Simulation summary

GGA-PBEsol gives Ca2CdTe3 (space group P-3m1) (on the lattice of Ca2MgTe3) (remark: without LO-TO splitting) a highest zone-center phonon frequency of 225 cm-1.
GGA-PBEsol gives hcp Pt (space group P6₃/mmc, no. 194) (remark: without LO-TO splitting) a highest zone-center phonon frequency of 181 cm-1.
r2SCAN meta-GGA predicts that Ir₄PdPt₃ (space group I4/mmm, no. 139) (remark: without LO-TO splitting) has a highest zone-center phonon frequency of 222 cm-1.
PET-OMAD-S+D3(BJ) (machine-learned potential) predicts that AuC₂N₃ (space group Cmcm, no. 63) (remark: without LO-TO splitting) has a highest zone-center phonon frequency of 2442 cm-1.
r2SCAN meta-GGA predicts that MgPt₅ (space group Cmmm, no. 65) (remark: without LO-TO splitting) has a highest zone-center phonon frequency of 289 cm-1.
PET-MAD-S 1.6 (machine-learned potential) predicts that Ca₂AuCu (space group Amm2, no. 38) (remark: without LO-TO splitting) has a highest zone-center phonon frequency of 194 cm-1.
GGA-PBEsol gives Cu2Sb-type MnAlGe (space group P4/nmm, no. 129) (remark: without LO-TO splitting) a highest zone-center phonon frequency of 337 cm-1.
PET-OMat-S (machine-learned potential) gives B₅N₄Sb (space group Imm2, no. 44) (remark: without LO-TO splitting) a highest zone-center phonon frequency of 1039 cm-1.
rev-vdW-DF2 gives PtO2 (space group P63mc) (-2% biaxial strain in the (0001) plane) (remark: without LO-TO splitting) a highest zone-center phonon frequency of 596 cm-1. As measured, unstrained PtO2 (α, P-3m1) has a highest zone-centre phonon of 560 cm⁻¹ (Eg, highest of Raman-active modes only, Raman scattering).
GGA-PBEsol predicts that LuAlWO6 (space group P312) (remark: without LO-TO splitting) has a highest zone-center phonon frequency of 810 cm-1.
GGA-PBEsol predicts that CsLiCl₂ (space group P4/nmm, no. 129) (remark: without LO-TO splitting) has a highest zone-center phonon frequency of 385 cm-1.
r2SCAN meta-GGA gives LiLuNiSn (space group F4̄3m, no. 216) ((001) biaxial strain, ε = -2%) (remark: without LO-TO splitting) a highest zone-center phonon frequency of 398 cm-1.
GGA-PBEsol predicts that Ta2N (space group P63/mmc) (remark: without LO-TO splitting) has a highest zone-center phonon frequency of 594 cm-1.
GGA-PBEsol predicts that Hf₂ZnN (space group R3̄m, no. 166) ((0001) biaxial strain, ε = -1.2%) (remark: without LO-TO splitting) has a highest zone-center phonon frequency of 557 cm-1.
r2SCAN meta-GGA gives Ga5AsSb4 (space group Cm) (on the lattice of In5AsSb4) (remark: without LO-TO splitting) a highest zone-center phonon frequency of 184 cm-1.
r2SCAN meta-GGA gives AgZn2InSe4 (space group I-42m) (-3% biaxial strain in the (001) plane) (remark: without LO-TO splitting) a highest zone-center phonon frequency of 227 cm-1.